Simulation summary

thermal ALD of Ir on Ir(100) from Ir(EtCp)(chd), then H2O, doses: 10 Pa for 2 s then 100 Pa for 10 s, with 5 s purges, chd: 1,3-cyclohexadiene by a mean-field microkinetic model on rev-vdW-DF2 (worse than guessing on published processes) (remark: this model missed its lab check; the model has no sink for the precursor's carbon, so any that stays limits growth; rests on which adsorbates are assumed to crowd each other; the precursor may go on decomposing, so the real window may end far lower; the film may be impure) => lower limit of the ALD temperature window (scanned from 50 to 400 °C) 250 °C